Computed values

compound  case  functional  binding energy Eb of the molybdenum 3d5/2 level with respect to the Fermi energy after calibration to one experimental line [eV]  Mo 3d5/2 chemical shift referenced to the substrate's own Mo 3d5/2 line [eV]
bare Mo(110)  surface Mo atom (bonded to 10 Mo, and to C and O of the adsorbate; 0.1 Å above the adsorbate-free surface's top heavy atom) beside intact adsorbed acetone, coverage 0.89 per nm²  RPBE ΔSCF on r2SCAN+rVV10 geometries  227.81  -0.08